Simulation summary

surface decomposition of TaI$_{3}$* to TaI$_{2}$* + I* on the Si termination of TaSi$_{2}$(10-12); rev-vdW-DF2; length of the breaking Ta-I bond in the transition state: 3.48 Å; ν$_{imag}$ of the transition state (magnitude, slab frozen): 52 cm⁻¹; Q$_{ads}$^TS (Bader, net): -0.17 e; change in forward activation energy on including zero-point energy: -0.01 eV